r2SCAN meta-GGA run on Cs2Sn(IO3)6 [R-3, rhombohedral] finished: bulk modulus K = 25 GPa